DFT results

1. Np2URb2S6 (C2/m): r2SCAN+rVV10 occupation n_4p per Rb atom 6.0, normalized first moment of the occupied Rb 4p projected density of states about the VBM -11.58 eV, occupation n_6d per U atom 2.3, occupation n_5f per U atom 2.9, normalized first moment of the occupied U 5f projected density of states about the VBM -0.93 eV, occupation n_6d per Np atom 1.9
2. Ag10Ge3S11 (P-1): r2SCAN volume per atom 21.0 Å3/atom
3. SrPO3F (strontium monofluorophosphate) (P2_1/c): GW (G0W0 from r2SCAN) calculated minimum direct energy gap 9.31 eV, renormalisation factor Z at the valence-band maximum 0.81, QP weight at the CBM 0.88, calculated SOC-corrected band gap 9.15 eV, calculated SOC-corrected minimum direct gap 9.31 eV
4. AgRh4Sr2Sb3 (P-4m2): r2SCAN stiffness matrix element C11 134 GPa, stiffness matrix element C12 71.0 GPa, stiffness matrix element C13 102 GPa, stiffness matrix element C33 141 GPa, stiffness matrix element C44 38.2 GPa, stiffness matrix element C66 24.6 GPa
5. Ga3ZnHf3 (C2/m): r2SCAN DOS at E_F with SOC 0.40 per eV per atom
6. Au2Ag7Pt2 (C2/m): r2SCAN 450 nm reflectance 55 %, 550 nm reflectance 60 %, 633 nm reflectance 63 %, 650 nm reflectance 64 %
7. MnCdKCl5 (C2/c): r2SCAN+U+rVV10 shifted to the HSE06 gap long-wavelength refractive index 1.71, optical dielectric constant 2.94, index of refraction at 589 nm 1.74, birefringence in the long-wavelength limit 0.028, optical anisotropy Δn (589 nm) 0.031, ν_d 36
8. Th2Te3O11 (P2_1/c): r2SCAN shifted to the HSE06 gap long-wavelength refractive index 2.10, optical dielectric constant 4.40, index of refraction at 589 nm 2.15, birefringence in the long-wavelength limit 0.064, optical anisotropy Δn (589 nm) 0.076, ν_d 31
9. Ba5AuN (C2/c): r2SCAN average Bader volume of Ba 57.6 Å^3, average Bader volume of Au 61.6 Å^3, average Bader volume of N 26.5 Å^3
10. Ga5Rh2La5 (C2/m): r2SCAN distance between the nearest rhodium and gallium atoms 2.56 Å, distance between the nearest lanthanum and rhodium atoms 2.59 Å, nearest-neighbour spacing d(Ga–Ga) 2.73 Å, distance between the nearest lanthanum and gallium atoms 3.06 Å
11. Fe4ZnCu3O12 (Im-3): r2SCAN+U stiffness matrix element C11 302 GPa, stiffness matrix element C12 154 GPa, stiffness matrix element C44 75.7 GPa
12. TiIn2NiO6 (R3): r2SCAN+U valence-band hole effective mass within the ab plane 4.3 m_0, m*_h,∥c 5.7 m_0
13. HfZr2Fe2Pd2As4 (Pm): r2SCAN stiffness matrix element C46 0.3 GPa
14. Y4GeCBi (Cmcm): r2SCAN ħω_p (intraband, unscreened) 2.41 eV, lowest bulk plasmon energy 14.31 eV, solar absorptivity of the opaque material 58 %, visible light transmission (VLT) through a 10 nm film 33 %, width of the photon-energy range with hyperbolic dispersion 0.00 eV, ⟨ε_2^inter⟩ (800–2500 nm) 16
15. Sn4AuCo (P4/mmm): r2SCAN (remark: metallic, and in good metals electrons carry most of the heat) Wiedemann–Franz electronic thermal conductivity at 300 K 39 W/m-K, B/G 3.37, P-wave velocity V_P 3.50 km s⁻¹, speed of sound (transverse waves) 1.61 km s⁻¹, Debye sound velocity v_D 1.82 km s⁻¹, T_Debye 192 K, κ_ph,min 0.47 W/m-K
16. Sn4AlSe6 (P1): HSE06 calculated energy band gap 0.80 eV
17. MgAgTlCl6 (P-31c): r2SCAN+rVV10 EFG V_zz (Tl) 3.05 ×10²¹ V/m², Tl-site field-gradient asymmetry parameter 0.00, EFG V_zz (Ag) -1.14 ×10²¹ V/m², Ag-site field-gradient asymmetry parameter 0.00, EFG V_zz (Mg) 0.01 ×10²¹ V/m², Mg-site field-gradient asymmetry parameter 0.00
18. Si2BP (I-42d): r2SCAN ∂E_g/∂p -15.2 meV/GPa, calculated volume deformation potential of the band gap a_V 1.91 eV, calculated volume deformation potential of the minimum direct band gap 1.91 eV, bulk modulus 126 GPa
19. Cr2LaC2 (I4/mmm): r2SCAN volume per atom 13.2 Å3/atom
20. C13H8Cl2N6O2 (P-1): r2SCAN+rVV10 conduction-band effective mass at 3° to the b direction 6.1 m_0, m_e* at 2° from a 14 m_0
21. NiCaGe (P2_1/c): r2SCAN ω_p 2.54 eV, RMS Fermi velocity 4.13 ×10⁵ m/s, product of electrical resistivity ρ and carrier mean free path λ 33.1 ×10⁻¹⁶ Ω m², minimum plasma frequency 1.98 eV, largest principal plasma frequency 2.92 eV, best-axis ρλ 27.2 ×10⁻¹⁶ Ω m²
22. RuCo3La2As4 (P-4m2): r2SCAN with spin–orbit coupling MAE per unit volume -0.22 MJ/m³, magnetocrystalline anisotropy energy -0.23 meV per magnetic atom
23. Ga3Ta2 (C2/m): r2SCAN (remark: metallic, and in good metals electrons carry most of the heat) B/G 1.83, P-wave velocity V_P 4.72 km s⁻¹, speed of sound (transverse waves) 2.66 km s⁻¹, Debye sound velocity v_D 2.96 km s⁻¹, T_Debye 347 K, κ_ph,min 0.87 W/m-K
24. monoclinic calcium gallate: r2SCAN n-type DOS effective mass 0.38 m_0, conduction-band effective DOS at 300 K 5.9e+18 cm^-3, energy offset of the second conduction band from the first 1.68 eV, effective mass of a hole (m*_h) 31 m_0, hole DOS effective mass 17 m_0, hole effective density of states (Nv) at 300 K 1.7e+21 cm^-3